Computed values

We ran HSE06 on a (100)-oriented WVO4 surface (P-42_1m, No. 113) (film thickness 9.4 Å) (remark: doubtful: it includes the strain energy of another functional's geometry) and found that its surface formation energy is 0.88 J m⁻².
We ran r2SCAN on the point defect V_O^{×} (site 1 of 4) in Mg7CuO8 (P4/mmm, No. 123) (64-atom supercell, elemental reference states) and found that its ΔEf is 6.11 eV.
When the point defect Y_La in rhombohedral perovskite LaCoO3 (1 of 8 replaced) is calculated with LDA, the substitution energy E_sub is 0.05 eV.
When a (001)-oriented rocksalt AmP surface (film thickness 8.4 Å) is calculated with LDA, the electronic density of states near the Fermi level (within about 0.2 eV) is 1.466 states/eV per atom, the spin polarisation near the Fermi level is 98.48 % and the maximum atom-resolved spin moment is 5.775 Bohr magnetons.
We ran EV93 on the point defect H_i^{×} in CsCl2 (I4/mmm, No. 139) (calculated in a cell of 30 atoms) and found that its calculated largest gap near EF is 2.521 eV and its calculated gap between the highest occupied and lowest unoccupied levels is 2.521 eV.
When a neutral Ba vacancy in BaCoF6 (R-3m) (32-atom cell, from the pure elements) is calculated with PBEsol (remark: doubtful), the ΔEf is 11.77 eV.
When a (010)-oriented In4AlP4Sb surface (Imm2, No. 44) (film thickness 8.4 Å) is calculated with LDA, the CBM depth below vacuum is 4.21 eV.
When the point defect V_Br^{×} in BaO6Br2 (C2/c, No. 15) (calculated in a cell of 36 atoms) is calculated with HSE06, the calculated largest gap near EF is 3.406 eV, the calculated gap between the highest occupied and lowest unoccupied levels is 3.406 eV, the total spin magnetic moment of the cell is 1 Bohr magnetons and the maximum atom-resolved spin moment is 0.341 Bohr magnetons.
When a (11-20)-oriented MgAuP surface (P3m1, No. 156) (film thickness 4.1 Å) is calculated with r2SCAN (remark: doubtful: it includes the strain energy of another functional's geometry), the surface formation energy is 0.58 J m⁻².
We ran LAK on Mg4Au5Cu (P4/mmm) and found that its electronic density of states near the Fermi level (within about 0.4 eV) is 0.258 states/eV per atom.
When a sheet of Be2H3BO5 (P1) (1 layer) is calculated with r2SCAN+rVV10, the calculated E_gap is 4.01 eV.
We ran HSE06 on CaPd2Sn (Pna21) and found that its calculated E_gap is 0.00 eV.
When Te2As2S (P-1, No. 2) is calculated with PET-OMat-S (machine-learned potential) (remark: doubtful: it includes the strain energy of another functional's geometry), the E_form is 0.00 eV/atom.
We ran PBEsol on Cu2ZnSiSe4 (Fmm2, No. 42) and found that its orientationally averaged effective hole mass (harmonic average) is 0.183 mₑ and its median ħω of optical transitions is 4.000 eV.
When the point defect Co_Pd (site 2 of 3) in Hf4RhPd3 (Pm, No. 6) (1 of 12 replaced) is calculated with PBEsol, the substitution energy E_sub is 0.58 eV.
We ran PBEsol on MgHgZn2Te2Se2 (P1, No. 1) and found that its bulk modulus K is 49 GPa.